DFT results

| crystal | space group | system | theory | result |
|---|---|---|---|---|
| rhombohedral YSc2Pd4In | R-3m | neutral Sc-on-Y antisite defect, supercell size: 32 atoms | r2SCAN+rVV10 | density of states within about 0.4 eV of the Fermi level 0.563 states/eV per atom |
| orthorhombic HfNb5Mn4Ru2 | Imm2 | middle one of the dopant pairs | DFT (LDA) | density of states within about 0.4 eV of the Fermi level 0.725 states/eV per atom |
| orthorhombic Ta3Nb4N7 | Amm2 | Hf at the Nb position (site 4 of 4), 12.5% Hf doping | r2SCAN+SOC | density of states within about 0.4 eV of the Fermi level 0.204 states/eV per atom |
| rhombohedral Mg2Ta2Ir3 | R-3m | Ag at the Ir position (11-fold site), 1 out of 12 | r2SCAN-L | density of states within about 0.4 eV of the Fermi level 0.408 states/eV per atom |
| CoCuAl4 | P3m1 | - | HISS | density of states within about 0.4 eV of the Fermi level 0.303 states/eV per atom; spin polarisation near the Fermi level -8.48 %; largest spin moment on one atom 1.916 μB |
| orthorhombic ZrMo2ReS8 | Pmm2 | Bi at the Mo position (site 2 of 2), 1 out of 4 | HSE06+D3(BJ) | density of states within about 0.4 eV of the Fermi level 0.217 states/eV per atom |
| LaAl3Si | I4mm | - | vdW-DF3-opt2 | density of states within about 0.4 eV of the Fermi level 0.459 states/eV per atom |
| monoclinic ZrNbTe4 | C2/m | - | rev-vdW-DF2 | density of states within about 0.4 eV of the Fermi level 0.572 states/eV per atom |
| monoclinic Ti3Ta3Ge4 | C2 | neutral Ti-site vacancy (site 1 of 2), supercell size: 30 atoms | DFT (LDA) | density of states within about 0.4 eV of the Fermi level 0.518 states/eV per atom |
| tetragonal Fe3Co4Si | I4/mmm | - | DFT-r2SCAN | density of states within about 0.4 eV of the Fermi level 0.389 states/eV per atom; spin polarisation near the Fermi level -28.02 %; largest spin moment on one atom 3.150 μB |
| rhombohedral Zr3Nb3Au2 | R32 | - | DFT-HSE06 | density of states within about 0.4 eV of the Fermi level 0.435 states/eV per atom |
| monoclinic Zr3Ta5C8 | C2/m | neutral Ta-on-Zr antisite defect (site 2 of 2), supercell size: 48 atoms | DFT-HSE06 | density of states within about 0.4 eV of the Fermi level 0.229 states/eV per atom |